{"formula": "CrIr3", "sg": "Pmmn", "case": "neutral Ir vacancy (site 2 of 2), 32-atom cell", "xc": "r²SCAN+rVV10", "density of states within about 0.4 eV of the Fermi level [states/eV per atom]": 0.860}
{"formula": "Nb5Cr", "sg": "No. 65", "xc": "r²SCAN+rVV10", "density of states within about 0.4 eV of the Fermi level [states/eV per atom]": 1.205}
{"formula": "D019 Ti3In", "sg": "No. 194", "case": "In-site As, 16.7% As", "xc": "HSE06 hybrid DFT", "density of states within about 0.4 eV of the Fermi level [states/eV per atom]": 0.610}
{"formula": "Ta2CrFe2Ru", "sg": "C2/m", "xc": "r2SCAN meta-GGA", "density of states within about 0.4 eV of the Fermi level [states/eV per atom]": 0.909, "spin polarisation near the Fermi level [%]": 3.79, "largest spin moment on one atom [μB]": 2.554}
{"formula": "MnCo2Ge", "sg": "Fm-3m", "case": "Au substituting for Ge, 1 in 8", "xc": "MVS", "density of states within about 0.4 eV of the Fermi level [states/eV per atom]": 0.639, "spin polarisation near the Fermi level [%]": -22.66, "net spin moment of the cell [μB]": 44.04, "largest spin moment on one atom [μB]": 3.357}
{"formula": "Hf3InN2", "sg": "P63/mmc", "case": "Cd substituting for In, 1 in 6", "xc": "r2SCAN meta-GGA", "density of states within about 0.4 eV of the Fermi level [states/eV per atom]": 0.438}
{"formula": "cupric oxide", "sg": "No. 131", "case": "Cu-site Ag, 1 in 16", "xc": "HISS", "remark": "doubtful: the cells may differ in a second way, such as a distortion that only some of them made, so their differences needn't come from the stated change", "density of states within about 0.4 eV of the Fermi level [states/eV per atom]": 0.206}
{"formula": "WRh7", "sg": "No. 225", "case": "neutral B interstitial, 32-atom cell", "xc": "mBEEF", "density of states within about 0.4 eV of the Fermi level [states/eV per atom]": 0.983}